Simulation summary

1. In₂CuLa (Cmcm, No. 63): PET-OMat-S (machine-learned potential) shear modulus (VRH average) 24.35 GPa, polycrystalline Young's modulus (Hill) 64.43 GPa, ν_VRH 0.323, speed of sound (longitudinal, polycrystalline) 3.514 km s⁻¹, transverse sound velocity vt of the polycrystalline aggregate 1.797 km s⁻¹, Debye temperature ΘD from the average sound velocity 208.4 K
2. Be₂SrK₂F₈ (R3̄m, No. 166), Mg replacing Be, substituted fraction x = 1/8: DFT (r2SCAN) calculated width of the largest electronic gap close to EF 8.017 eV, calculated highest occupied to lowest unoccupied eigenvalue gap 8.017 eV
3. Ag2HgGeSSe3 (Cm), (010) surface, 8.3 Å film: MS-B86bl calculated minimum direct band gap 1.632 eV
4. Ni4Zn3Ge (Fmmm): hybrid DFT (HSE06) density of states within about 0.4 eV of the Fermi energy 0.299 states/eV per atom
5. GaYGe (112̄0) (P3m1, No. 156), 10.3 Å thick film: DFT (r2SCAN) (remark: doubtful: the cell's symmetry or starting geometry may have kept it from a lower structure) density of states within about 0.2 eV of the Fermi energy 0.362 states/eV per atom
6. VWS₂Se₂ (P1, No. 1), neutral Se monovacancy (site 2 of 4), cell size N_atoms = 24: HSE12s density of states within about 0.4 eV of the Fermi energy 0.283 states/eV per atom
7. Nb3S (C2): hybrid DFT (HSE06) density of states within about 0.4 eV of the Fermi energy 0.425 states/eV per atom
8. ZnTiSiO5 (Cc), Al substituting for Si, 1 in 4: r²SCAN+D3(BJ) net μ_spin per cell 1 Bohr magnetons, largest single-site spin moment (m_max) 0.707 Bohr magnetons
9. WTaN (P31m, No. 157): MACE-MPA-0 (machine-learned potential) E_form -0.5 eV atom⁻¹
10. Cr₅V₃ (P4/mmm, No. 123), neutral O in an interstitial position, cell size N_atoms = 32: HSE12s density of states within about 0.4 eV of the Fermi energy 0.471 states/eV per atom
11. In₄Pd₅Hf (P4/mmm, No. 123): DFT (r2SCAN) density of states within about 0.4 eV of the Fermi energy 0.350 states/eV per atom
12. ordered Sn₀.₅Si₀.₂₅Ge₀.₂₅SSe (P1, No. 1): HSE06+D3 calculated band gap Eg 1.0 eV
13. Fe₂VSc (110) (P4/mmm, No. 123), 8.2 Å thick film: DFT (PBEsol) density of states within about 0.2 eV of the Fermi energy 0.988 states/eV per atom
14. W₃Ti (Fm3̄m, No. 225), neutral antisite Ti on the W sublattice (next to 8 W), 32-site supercell, μ_W at the W-rich limit: rev-vdW-DF2 (remark: doubtful: it includes the strain energy of another functional's geometry) formation energy E_f 0.9 eV
15. AlFeGe (001) (P4/nmm, No. 129), 21.9 Å thick film: AM05 E_vac − EF 3.8 eV
16. AgAu (001) (Imma, No. 74), 12.1 Å thick film: DFT (r2SCAN) calculated band gap Eg 0.0 eV